Simulation summary

rev-vdW-DF2 gives the band of the rock of CH3 bonded to C (mixed with the rock of CH3 bonded to N; the highest in wavenumber of 3 such; 4 modes per cell) at the reacting site after the step O-H* + Hf(NEtMe)4 → O-Hf(NEtMe)3* + HNEtMe on hydroxylated α-cristobalite SiO₂(101) (single silanols, 4.9 OH/nm²) (1.6 nm² cell) (remark: such values missed their lab check in r2SCAN+rVV10; the product may have lower forms) a harmonic wavenumber (intensity-weighted mean) of 1050 cm-1.